Calculated properties

* formation of Mo(CO)* and CO* from Mo(CO)2* on (10-11)-oriented hexagonal MoSi2 with a terminating Si layer: harmonic transition-state theory on RPBE//rev-vdW-DF2 (remark: only an estimate, as no saddle converged) log10 of the backward rate constant in s⁻¹ (300 °C, per site at unit coverages) 10.2
* dissociation of adsorbed PF2 into adsorbed PF and F on the Al/Ir-terminated IrAl(110) surface: harmonic transition-state theory on rev-vdW-DF2 (remark: this method missed its lab check on barriers; an adsorbate has partly split; the saddle has no imaginary mode on a rigid slab; an earlier saddle may be higher) log10 of the backward rate constant in s⁻¹ (300 °C, per site at unit coverages) 11.2
* the reaction Al(CH3)2Cl* + TiI4* → Al(CH3)2ClI* + TiI3* on Al-terminated Al3Ti(110): harmonic transition-state theory on RPBE//rev-vdW-DF2 (remark: close to its periodic image, so may depend on the cell's size; only an estimate, as no saddle converged) log10 of the backward rate constant in s⁻¹ (300 °C, per site at unit coverages) 4.9
* the reaction Cl2* → 2 Cl* on Si-terminated IrSi(011) (axes b < a < c): harmonic transition-state theory on RPBE//rev-vdW-DF2 (remark: no saddle, as the path falls straight to the products; a reactant or product has no intact minimum) log10 of the backward rate constant in s⁻¹ (300 °C, per site at unit coverages) -15.6